crystal & symmetry & case & theory & remark & result \\
\hline
monoclinic ZrO$_2$ & P2$_1$/c, No. 14 & Sr on the Zr site adjacent to Ta on the Zr site, charge 0, spin 1/2, about C1 symmetry, nucleus: Zr with 7 O at 2.03 to 2.47 Å, 2.04 Å from the atom with the most spin & DD-PBE0 on HSE06 geometries & this charge is never the stable one & quadrupole interaction constant eQV_zz/h for zirconium-91 29.8 MHz; integrated spin magnetization in the atom's Voronoi volume -0.016 electrons \\
HfZrO4 & Pc & Al on Hf's site next to W on Hf's site, polar orthorhombic phase, Hf and Zr in alternate (001) planes, charge -1, spin 1, about C1 symmetry, nucleus: Zr with 7 O at 2.02 to 2.34 Å, 3.41 Å from the atom with the most spin & PBEsol on HSE06 geometries & not checked against measurements & quadrupole interaction constant eQV_zz/h for zirconium-91 -29.4 MHz \\